Calculated properties

r2SCAN+D4 predicts that TeSe₂ [R-3m, #166] has a calculated energy gap of 0.26 eV.
r2SCAN+rVV10 predicts that MnTi₇S₂₄ [P1, #1] has a calculated energy gap of 0.60 eV.
DD-r2SCANH with spin-orbit coupling predicts that CuCd2GaTe4 [I-42m] has a calculated energy gap of 1.14 eV.
hybrid DFT (HSE06) predicts that CaAgO₂ [C2/m, #12] has a calculated energy gap of 0.56 eV.
hybrid DFT (HSE06) gives Cu₂BeSiS₄ [I-4, #82] a calculated energy gap of 3.06 eV.
hybrid DFT (HSE06) gives Ba₂RuO₅ [I4mm, #107] a calculated energy gap of 2.02 eV.
hybrid DFT (HSE06) predicts that Sc₁₇NbMo₃O₃₆ [P1, #1] has a calculated energy gap of 1.68 eV.
HSE06+D3 gives AlSiCN [Pmn2₁, #31] a calculated energy gap of 4.09 eV.
DFT (r2SCAN) gives Sc₂Zr₃N₄ [Immm, #71] a calculated energy gap of 0.00 eV.
G0W0 with spin-orbit coupling predicts that Ba₂SnTe₃ [P-3m1, #164] has a calculated energy gap of 2.06 eV.
hybrid DFT (HSE06) predicts that NaBaRhH₆ [F-43m, #216] has a calculated energy gap of 4.37 eV.
an optimally tuned hybrid with spin-orbit coupling predicts that ZnBeSe₂ [I-42d, #122] has a calculated energy gap of 4.02 eV.
r2SCANh predicts that Ba5Bi2O2 [Pnma] has a calculated energy gap of 1.65 eV.
DFT (r2SCAN) gives V6CoGe [Pm-3] a calculated energy gap of 0.00 eV.
hybrid DFT (HSE06) predicts that ordered CdSn₀.₅Ge₀.₅As₂ [I-4, #82] has a calculated energy gap of 0.41 eV.
DD-RSH-CAM with spin-orbit coupling predicts that ZnBeSi₂N₄ [I-4, #82] has a calculated energy gap of 5.60 eV.